Computed values

Formula, System, Functional, Pd–O distance to the 6 nearest O neighbors [Å], Pd–O stretching force constant for the 6 nearest O neighbors [eV/Å²]
rock salt MgO, "Pd_{Mg} defect, charge +2", HSE06, 2.01, 10.3